Calculated properties

formula & symmetry & functional & remark & magnetic moment per atom [Bohr magnetons per atom] \\
\hline
MnW3B8 & Fmmm & optB88-vdW & not the ground state & 0.28 \\